{"formula": "monoclinic Pd-Pt-Ni compound PdPtNi3", "sg": "Pm, #6", "xc": "AM05", "net spin moment [μB/atom]": 0.55}
{"formula": "orthorhombic TlInCdGeSe4", "sg": "I222, #23", "xc": "DFT-r2SCAN", "remark": "doubtful: the cell and its end members may not have kept one structure", "ΔH_mix relative to Tl2CdGeSe4 (I-42m) and In2CdGeSe4 (I-42m) [meV atom⁻¹]": 1.159}
{"formula": "monoclinic La2WMoC3 (lanthanum tungsten molybdenum carbide)", "sg": "Cm, #8", "case": "(010) face, 8.5 Å slab", "xc": "DFT-r2SCAN", "vacuum work function [eV]": 2.82}
{"formula": "tetragonal BaCuCrAs2 (barium copper chromium arsenide)", "sg": "I-4m2, #119", "case": "neutral Cr-on-As antisite defect (Cr_{As}), 25-atom supercell, referenced to the pure elements", "xc": "r2SCAN+rVV10", "remark": "doubtful: it includes the strain energy of another functional's geometry", "defect formation enthalpy ΔH_f [eV]": 4.06}